| Formula | Case | Functional | Remark | ¹¹⁵In quadrupolar coupling constant C_Q [MHz] | Electric-field-gradient (EFG) asymmetry η |
|---|---|---|---|---|---|
| amorphous InGaZnO4 | In atom (bonded to 6 O at 2.12 to 2.34 Å), quenched, defect-free, sample ID 8 | DFT-r2SCAN | such values missed their lab check, which had only other elements; a learned potential made the glass | 140 | 0.26 |